Calculated properties

| Crystal | System | Method | Remark | Result |
|---|---|---|---|---|
| CHC adspecies on the Si termination of NbSi2(10-12) | - | r²SCAN+rVV10//rev-vdW-DF2 | the same calculation in rev-vdW-DF2 missed its lab check | formation energy with CH4(g) and H2(g) as reference states 2.38 eV |
| Al(CH3)3I adsorbed on Al-terminated Al3Ta(110) | - | optB88-vdW//rev-vdW-DF2 | the same calculation in rev-vdW-DF2 missed its lab check | reaction energy to form it from solid aluminum and gaseous CH4, HI and H2 -0.77 eV |
| Rh(acac)2/Rh(211) | acac: acetylacetonate | RPBE//rev-vdW-DF2 | the same calculation in rev-vdW-DF2 missed its lab check | reaction energy to form it from solid rhodium and gaseous CH4, H2O and H2 12.62 eV |
| SiClOC(CH3)(CHC(CH3)(O)) adsorbed on Si-terminated PtSi(011) (axes b < a < c) | - | r²SCAN+rVV10//rev-vdW-DF2 | the same calculation in rev-vdW-DF2 missed its lab check | formation energy relative to CH4(g), H2O(g), SiH4(g), HCl(g) and H2(g) 1.63 eV |
| CH3CH2CHC adsorbed on Co/Si-terminated CoSi2(110) | - | optB88-vdW//rev-vdW-DF2 | the same calculation in rev-vdW-DF2 missed its lab check | formation energy with CH4(g) and H2(g) as reference states 3.21 eV |
| CH2C(C)CO on Ru(10-15) | - | r²SCAN+rVV10//rev-vdW-DF2 | the same calculation in rev-vdW-DF2 missed its lab check | formation energy relative to CH4(g), H2O(g) and H2(g) 3.99 eV |
| interstitial oxygen in amorphous gallium zinc oxide (Ga:Zn = 5:1) | at a site where it rests at charge 0 as a peroxide ion, with O bonded to Ga at 1.88 Å, Zn at 2.33 Å, and O bonded to Ga at 1.96 Å, Zn at 2.05 Å, Fermi level at the conduction band minimum, against ½O2 | HSE06 | a learned potential made the glass; not checked against measurements, and a related check on crystals missed; one site in one model | energy of formation for charge state 0 1.43 eV; energy of formation for charge state -2 -1.19 eV |
| SiIN(CH3)2 bound to the Si-terminated (210) face of HfSi (unit cell with b < c < a) | - | rev-vdW-DF2 | this method missed its lab check; some starts fell apart, so it may be short-lived | formation energy relative to CH4(g), NH3(g), SiH4(g), HI(g) and H2(g) -1.07 eV |